First-principles data

The (001) surface of Zr2Ti4MoN7 (C2/m) (13.5 Å film) was studied in r2SCAN (remark: doubtful: it includes the strain energy of another functional's geometry), where its surface energy per unit area equals 1.95 J m-2.

Within PBEsol, a (100)-oriented surface of orthorhombic NiZrGe (Pnma) (6.5-Å-thick slab) is found to have a surface energy per unit area of 2.33 J m-2.

Within LDA, the (100) surface of HfTiN2 (C2/m) (4.6 Å film) (remark: doubtful: it includes the strain energy of another functional's geometry) is found to have a surface energy per unit area of 3.46 J m-2.

A (11-20)-oriented surface of rock-salt SnTe (Fm-3m) (17.8-Å-thick slab) was studied in vdW-DF2 (remark: doubtful: it includes the strain energy of another functional's geometry), where its surface energy per unit area equals 0.20 J m-2.

Within r²SCAN+D4, the (0001) surface of hcp Ca (P63/mmc) (19.2 Å film) (remark: doubtful: it includes the strain energy of another functional's geometry) is found to have a surface energy per unit area of 0.53 J m-2.

A (10-10)-oriented surface of hexagonal Co₃IrNb₂ (P6₃/mmc) (12.3-Å-thick slab) was studied in HSE06 (remark: doubtful: it includes the strain energy of another functional's geometry), where its surface energy per unit area equals 2.73 J m-2.

Within optB88-vdW, a (10-10)-oriented surface of rhombohedral RuPdF₆ (R-3) (7.2-Å-thick slab) (remark: doubtful: it includes the strain energy of another functional's geometry) is found to have a surface energy per unit area of 1.11 J m-2.

Within PBEsol, the (100) surface of UFeAs2 (P4/nmm) (3.9 Å film) (remark: doubtful) is found to have a surface energy per unit area of 1.27 J m-2.

The (110) surface of RhNiCu4 (P4/mmm) (3.6 Å film) was studied in PBEsol+SOC, where its surface energy per unit area equals 2.10 J m-2.

Within PET-OMat-S (machine-learned potential), a (11-20)-oriented surface of rhombohedral SnCd₄S₄Se (R3m) (3.9-Å-thick slab) is found to have a surface energy per unit area of 0.12 J m-2.

A (10-10)-oriented surface of trigonal CoRh₂ (P-3m1) (4.6-Å-thick slab) was studied in r²SCAN+rVV10, where its surface energy per unit area equals 2.77 J m-2.

Within LDA, a (010)-oriented surface of rhombohedral PbCsAs (R3m) (6.5-Å-thick slab) (remark: doubtful: it includes the strain energy of another functional's geometry) is found to have a surface energy per unit area of 0.36 J m-2.

Within r2SCAN, the (100) surface of LaRh2Si2N (I4/mmm) (6.0 Å film) is found to have a surface energy per unit area of 1.93 J m-2.

Within PBEsol, the (110) surface of V2MoAu (P4/mmm) (4.4 Å film) is found to have a surface energy per unit area of 2.18 J m-2.

A (100)-oriented surface of monoclinic Ni₂Pt₃Co (C2/m) (19.4-Å-thick slab) was studied in HSE06 (remark: doubtful: it includes the strain energy of another functional's geometry), where its surface energy per unit area equals 1.16 J m-2.

Within SG4, a (001)-oriented surface of tetragonal HgTl₂SiSe₄ (I-42m) (13.4-Å-thick slab) is found to have a surface energy per unit area of 0.61 J m-2.